Calculated properties

NdIO₅ [C2/c], fluorine on the oxygen site by r2SCAN, against HSE06's band edges (remark: 4f levels left out) -> depth of the impurity donor level below the bottom of the conduction band 1.16 eV, ionization energy of the deepest defect level, measured from the nearer band edge 1.16 eV, acceptor ionization energy ΔEA from the valence band edge 1.90 eV
Tl₂ThTe₃ [C2/m], iodine on the tellurium site by r2SCAN, against HSE06's band edges -> depth of the impurity donor level below the bottom of the conduction band 0.34 eV, ionization energy of the deepest defect level, measured from the nearer band edge 0.34 eV
NaB3 [P4/mbm], Mg on Na's site by a hydrogen-like model (on r2SCAN's band mass) (remark: a hydrogen-like estimate) -> depth of the impurity donor level below the bottom of the conduction band 0.09 eV, ionization energy of the deepest defect level, measured from the nearer band edge 0.09 eV